[HSE06 ΔSCF on r2SCAN+rVV10 geometries] amorphous SiO2 with 4.1 OH per nm², surface O atom (bonded to Si, and to Hf of the adsorbate; 0.6 Å below the adsorbate-free surface's top heavy atom; one of 2 alike) beside the adsorbed product of the step O-H* + O-Hf(NEt2)3* → (O)2Hf(NEt2)2* + HNEt2 (earlier: Hf(NEt2)4 binds at O-H and loses NEt2 as HNEt2), coverage 0.69 per nm² (remark: its lab check passed, but had no case like this; one small patch, and a learned potential made the glass; the surface is metastable, as it has a lower form; the product may have lower forms): BE(O 1s) relative to E_vac of the surface prior to adsorption (single-line experimental calibration) = 536.48 eV, O 1s core-level shift with respect to the substrate line = -1.69 eV
[HSE06 ΔSCF on r2SCAN+rVV10 geometries] bare monoclinic-phase HfO2 (001) substrate, surface O atom (bonded to H and 2 Hf; donating an H bond to Br; 0.1 Å above the adsorbate-free surface's top heavy atom) beside reacted HBr (split into Br (on Hf) and H (on O)), surface concentration Γ = 0.95 nm⁻² (remark: its lab check passed, but had no case like this; the surface is metastable, as it has a lower form; other products may be lower): BE(O 1s) relative to E_vac of the surface prior to adsorption (single-line experimental calibration) = 537.47 eV, O 1s core-level shift with respect to the substrate line = 1.42 eV